First-principles data

## Re7B3 (space group #186)
DFT-r2SCAN results
formation energy from the elements: -0.24 eV per atom

## Na2TeO3 (space group #147)
DFT-HSE06 results
formation energy from the elements: -1.44 eV per atom
expt.: Na2TeO3 (P21/c): formation enthalpy = -1003 kJ/mol

## 2H-WSe2 (space group P63/mmc)
optB86b-vdW results
formation energy from the elements: -0.55 eV per atom
expt.: formation enthalpy = -190.2 kJ/mol (298.15 K, third-law evaluation of vapour pressures at 1173-1423 K, uncertainty 10 kJ/mol, Knudsen effusion)

## Heusler YAu2In
DFT-r2SCAN results
formation energy from the elements: -0.77 eV per atom

## ScHf2NbCo8 (space group #160)
DFT-PBEsol results
formation energy from the elements: -0.34 eV per atom

## Ta3Mo (space group #225)
DFT-r2SCAN results
formation energy from the elements: -0.07 eV per atom

## Ba2Cd3Bi4 (space group #64)
r2SCAN+rVV10 results
formation energy from the elements: -0.60 eV per atom

## RbCr3O8 (space group #12)
r2SCAN+U results
formation energy from the elements: -1.96 eV per atom